Simulation summary

| Crystal | Space group | System | Method | Remark | Result | experimental value |
|---|---|---|---|---|---|---|
| BaSrCoWO₆ | F4̄3m, No. 216 | neutral interstitial O, 40-atom cell, from the pure elements | PBEsol | not the ground state | defect formation energy 1.63 eV | - |
| TaWCr2 | P4/mmm | neutral Ta vacancy, 32-atom cell, from the pure elements | PBEsol | - | defect formation energy 4.95 eV | - |
| ordered MgZr₀.₅Ti₀.₅N₂ | P2/m, No. 10 | neutral Ti-site vacancy, 48-atom cell | LDA | - | calculated widest gap near the Fermi level 1.017 eV; calculated gap between filled and empty levels 0.000 eV | - |
| (0001) hcp barium metal surface | - | 14.2 Å film | PBEsol | - | work function 2.40 eV | Ba (bcc, Im-3m): work function 2.49 eV (polycrystal) |
| Ti₄O₅ | I4/m, No. 87 | S atom occupying an O lattice site (5-fold site), 1 in 20 | SG4 | - | density of states within about 0.4 eV of the Fermi level 0.479 states/eV per atom | - |
| CaSb | P6₃/mmc, No. 194 | - | PET-OMat-S (machine-learned potential) | - | volume 32.9 Å³/atom | - |
| IrCoCu2Al6 | P3m1 | Au substituting for Ir, 1 in 4 | SevenNet-l3i5 (machine-learned potential) | - | substitution energy 1.41 eV | - |
| Ir3Pt | R-3m | (11-20) surface, 8.2 Å film | PET-MAD-S 1.6 (machine-learned potential) | - | surface energy 2.65 J/m2 | - |
| RuCo₆Rh₂ | Immm, No. 71 | - | TM | doubtful: it includes the strain energy of another functional's geometry | energy of formation 0.18 eV/atom | - |
| Mg₈Pt₂Bi₃ | Cmmm, No. 65 | - | PBEsol | - | density of states within about 0.4 eV of the Fermi level 0.328 states/eV per atom | - |
| HfPd₄Zn₅ | P4/mmm, No. 123 | - | PET-MAD-S 1.6 (machine-learned potential) | - | shear modulus (Hill average) 32.57 GPa; Young's modulus (Hill average) 90.15 GPa; elastic constant C11 137.9 GPa; elastic constant C12 130.5 GPa; elastic constant C13 117.7 GPa; elastic constant C33 156.7 GPa | - |
| Ba4SiCl4 | C2/m | (010) surface, 9.3 Å film | HSE06 | - | ionization energy 2.55 eV | - |